DFT results

We ran GGA-PBE on WC-type CrC (P-6m2) (remark: without LO-TO splitting) and found that its top zone-centre optical mode is 609 cm^-1.
Experimentally, SnTe (Fm-3m) has a density of 6.45 g/cm³ (cubic) and a = 6.28 Å (cubic). We ran GGA-PBEsol on rock-salt SnTe (Fm-3m) and found that its density ρ is 6.576 g/cm^3, its average nearest-neighbor distance is 3.145 Å, its a is 6.290 Å and its mean Sn-site bond distance (CN = 6) is 3.145 Å.